Computed values

Compound & System & Method & Remark & Result \\
\hline
conversion of surface-bound cyclo[C(CH3)(SiH2)CHCHCHCH] to surface-bound cyclo[C(CH3)(SiH)CHCHCHCH] and one hydrogen adatom on the scandium/silicon-terminated (010) face of ScSi (cell edges c < a < b) & - & harmonic transition-state theory on rev-vdW-DF2 & this method missed its lab check on barriers & log₁₀ of the forward rate constant k_f (s⁻¹) at 200 °C 8.4; log₁₀ of the forward rate constant k_f (s⁻¹) at 300 °C 9.3; log₁₀ of the forward rate constant k_f (s⁻¹) at 400 °C 9.9; log10(k_rev/s⁻¹) at 300 °C, per site at unit coverages 7.8 \\
the reaction AlH(CH3)2* → Al(CH3)2* + H* on Al-terminated RuAl(100) precovered with 1.9 tmm per nm² & 1.07 nm² cell, tmm: trimethylenemethane & harmonic transition-state theory on optB88-vdW//rev-vdW-DF2 & the same calculation in rev-vdW-DF2 missed its lab check on clean surfaces' barriers & log₁₀ of the forward rate constant k_f (s⁻¹) at 200 °C -1.9; log₁₀ of the forward rate constant k_f (s⁻¹) at 300 °C 0.9; log₁₀ of the forward rate constant k_f (s⁻¹) at 400 °C 2.8; log10(k_rev/s⁻¹) at 300 °C, per site at unit coverages 7.0; base-10 logarithm of the reaction probability per incident gas molecule at 300 °C, if not blocked by the layer -1.0 \\
reaction Mo((CH3)3CN)(N(CH3)2)2* → Mo((CH3)3CN)(N(CH3)2)* + N(CH3)2* on Mo/Si-terminated tetragonal MoSi2(110) & - & harmonic transition-state theory on rev-vdW-DF2 & this method missed its lab check on barriers & log₁₀ of the forward rate constant k_f (s⁻¹) at 200 °C 7.1; log₁₀ of the forward rate constant k_f (s⁻¹) at 300 °C 8.2; log₁₀ of the forward rate constant k_f (s⁻¹) at 400 °C 9.0; log10(k_rev/s⁻¹) at 300 °C, per site at unit coverages 5.5 \\
the reaction Ru(PhEt)(chd)* → Ru(cyclo[CH2CHCHCHCHCH])(PhEt)* + H* on Ru(10-15) precovered with 11.8 H per nm² & 1.69 nm² cell, PhEt: ethylbenzene, chd: 1,3-cyclohexadiene & harmonic transition-state theory on r2SCAN+rVV10//rev-vdW-DF2 & the same calculation in rev-vdW-DF2 missed its lab check on clean surfaces' barriers; an adsorbate's ring lies on the surface, and has nearly left its metal; the barrier may be too low, as DFT didn't follow the whole path; may be too fast, as any rise to the separated fragments isn't counted & log₁₀ of the forward rate constant k_f (s⁻¹) at 200 °C 9.1; log₁₀ of the forward rate constant k_f (s⁻¹) at 300 °C 9.7; log₁₀ of the forward rate constant k_f (s⁻¹) at 400 °C 10.2 \\
the reaction OCFO* → CO2* + F* on Ir(100) & - & harmonic transition-state theory on RPBE//rev-vdW-DF2 & the saddle is mainly another motion than the bond's breaking & log₁₀ of the forward rate constant k_f (s⁻¹) at 200 °C 4.3; log₁₀ of the forward rate constant k_f (s⁻¹) at 300 °C 5.9; log₁₀ of the forward rate constant k_f (s⁻¹) at 400 °C 7.0; log10(k_rev/s⁻¹) at 300 °C, per site at unit coverages 10.2 \\
reaction Si2Cl6* → SiCl2SiCl3* + Cl* on Si-terminated C54-TiSi2(111) precovered with 3.3 (Cp) per nm² & A = 1.82 nm² & harmonic transition-state theory on optB88-vdW//rev-vdW-DF2 & the same calculation in rev-vdW-DF2 missed its lab check on clean surfaces' barriers; the barrier may be too high, as the path starts above the reactants' lowest state; the barrier may be too low, as DFT didn't follow the whole path; may be too fast, as any rise to the separated fragments isn't counted & log₁₀ of the forward rate constant k_f (s⁻¹) at 200 °C -1.4; log₁₀ of the forward rate constant k_f (s⁻¹) at 300 °C 1.1; log₁₀ of the forward rate constant k_f (s⁻¹) at 400 °C 2.9; base-10 logarithm of the reaction probability per incident gas molecule at 300 °C, if not blocked by the layer -9.2 \\
bond scission of adsorbed NHN that gives NH* and N* on rhodium (100) & - & harmonic transition-state theory on r2SCAN+rVV10//rev-vdW-DF2 & the same calculation in rev-vdW-DF2 missed its lab check on barriers & log₁₀ of the forward rate constant k_f (s⁻¹) at 200 °C 4.3; log₁₀ of the forward rate constant k_f (s⁻¹) at 300 °C 5.9; log₁₀ of the forward rate constant k_f (s⁻¹) at 400 °C 7.0; log10(k_rev/s⁻¹) at 300 °C, per site at unit coverages -4.4 \\
SiCl4(ads) → SiCl3(ads) + Cl(ads) on CoSi2(111) (Si termination, Co precoverage 5.4 nm⁻²) & A = 1.12 nm² & harmonic transition-state theory on RPBE//rev-vdW-DF2 & the program warned about an electronic state; the saddle is mainly another motion than the bond's breaking; may be too fast, as any rise to the separated fragments isn't counted; the reactant is unbound in this method, so this means little & log₁₀ of the forward rate constant k_f (s⁻¹) at 200 °C 9.7; log₁₀ of the forward rate constant k_f (s⁻¹) at 300 °C 10.2; log₁₀ of the forward rate constant k_f (s⁻¹) at 400 °C 10.5 \\
the reaction Al(CH3CH(CH2)CH3)(acac)* → Al(CH3CH(CH2)CH3)* + acac* on Al-terminated Ni2Al3(10-11) & acac: acetylacetonate & harmonic transition-state theory on r2SCAN+rVV10//rev-vdW-DF2 & the same calculation in rev-vdW-DF2 missed its lab check on barriers & log₁₀ of the forward rate constant k_f (s⁻¹) at 200 °C -3.0; log₁₀ of the forward rate constant k_f (s⁻¹) at 300 °C 0.0; log₁₀ of the forward rate constant k_f (s⁻¹) at 400 °C 2.0; log10(k_rev/s⁻¹) at 300 °C, per site at unit coverages 1.1 \\
reaction Ni(tmeda)Cl2* + H* → Ni(tmeda)Cl* + HCl* on Ni/Si-terminated NiSi(111) precovered with 2.6 H per nm² & 1.54 nm² cell, tmeda: tetramethylethylenediamine & harmonic transition-state theory on r2SCAN+rVV10//rev-vdW-DF2 & the same calculation in rev-vdW-DF2 missed its lab check on clean surfaces' barriers; an adsorbed state may be short-lived; the layer rearranges into a higher form than its reference, and a lower one may exist; may be too fast, as any rise to the separated fragments isn't counted & log10 of the forward rate constant in s⁻¹ at 200 °C, per site at unit coverages -1.4; log10 of the forward rate constant in s⁻¹ at 300 °C, per site at unit coverages 1.2; log10 of the forward rate constant in s⁻¹ at 400 °C, per site at unit coverages 3.0 \\
O loss from MoO2(acac)2* to give MoO(acac)2*, with O left adsorbed, on Mo(110) already covered by 24.0 adsorbed B per nm² & 1.75 nm² cell, acac: acetylacetonate & harmonic transition-state theory on RPBE//rev-vdW-DF2 & a ligand has nearly left the adsorbed molecule; the barrier may be too high, as the path starts above the reactants' lowest state; the search may have missed a lower arrangement of the layer; may be too fast, as any rise to the separated fragments isn't counted & log₁₀ of the forward rate constant k_f (s⁻¹) at 200 °C -3.7; log₁₀ of the forward rate constant k_f (s⁻¹) at 300 °C -0.8; log₁₀ of the forward rate constant k_f (s⁻¹) at 400 °C 1.2 \\
reaction Al(C2H5)3* → Al(C2H5)2* + C2H5* on Al/Sc-terminated Al3Sc(111) precovered with 2.5 (MeCp) per nm² & A = 2.03 nm² & harmonic transition-state theory on optB88-vdW//rev-vdW-DF2 & the same calculation in rev-vdW-DF2 missed its lab check on clean surfaces' barriers; the surface itself rearranges; the layer rearranges into a higher form than its reference, and a lower one may exist; may include a further rebuilding of the surface; may be too fast, as any rise to the separated fragments isn't counted & log₁₀ of the forward rate constant k_f (s⁻¹) at 200 °C -2.2; log₁₀ of the forward rate constant k_f (s⁻¹) at 300 °C 0.0; log₁₀ of the forward rate constant k_f (s⁻¹) at 400 °C 1.6 \\
reaction Zr(CH3)* → Zr* + CH3* on Al-terminated D023-ZrAl3(110) & - & harmonic transition-state theory on optB88-vdW//rev-vdW-DF2 & the same calculation in rev-vdW-DF2 missed its lab check on barriers; the saddle has no imaginary mode on a rigid slab & log₁₀ of the forward rate constant k_f (s⁻¹) at 200 °C 1.2; log₁₀ of the forward rate constant k_f (s⁻¹) at 300 °C 2.9; log₁₀ of the forward rate constant k_f (s⁻¹) at 400 °C 4.0; log10(k_rev/s⁻¹) at 300 °C, per site at unit coverages 7.4 \\
the reaction SiF* → F* + Si* on Si-terminated tetragonal WSi2(112) precovered with 4.8 Cl per nm² & 1.24 nm² cell & harmonic transition-state theory on r2SCAN+rVV10//rev-vdW-DF2 & the same calculation in rev-vdW-DF2 missed its lab check on clean surfaces' barriers & log₁₀ of the forward rate constant k_f (s⁻¹) at 200 °C -5.3; log₁₀ of the forward rate constant k_f (s⁻¹) at 300 °C -2.2; log₁₀ of the forward rate constant k_f (s⁻¹) at 400 °C 0.0 \\
bond scission of adsorbed SiF2(CH3)2 that gives SiF(CH3)2* and F* on platinum (111) & - & harmonic transition-state theory on RPBE//rev-vdW-DF2 & the reactant is unbound in this method, so this means little & log₁₀ of the forward rate constant k_f (s⁻¹) at 200 °C -4.9; log₁₀ of the forward rate constant k_f (s⁻¹) at 300 °C -1.9; log₁₀ of the forward rate constant k_f (s⁻¹) at 400 °C 0.2 \\
CH3CH* → CH2CH* + H* on Al/Cu-terminated θ-CuAl2(101) & - & harmonic transition-state theory on rev-vdW-DF2 & this method missed its lab check on barriers & log₁₀ of the forward rate constant k_f (s⁻¹) at 200 °C 2.3; log₁₀ of the forward rate constant k_f (s⁻¹) at 300 °C 4.1; log₁₀ of the forward rate constant k_f (s⁻¹) at 400 °C 5.3; log10(k_rev/s⁻¹) at 300 °C, per site at unit coverages 4.0 \\